First-principles data

low-density a-InGaZnO4 (5.24 g/cm³) with interstitial O, at a site where it rests at charge 0 as a peroxide ion, with O bonded to Ga at 1.93 Å, In at 2.14 Å, and O bonded to In at 2.24 Å, Zn at 2.31 Å, In at 2.31 Å
functional: DD-PBE0
remark: a learned potential made the glass; not checked against measurements, and a related check on crystals missed; a single hole may be bound too weakly; one site in one model
effective correlation energy U: -0.50 eV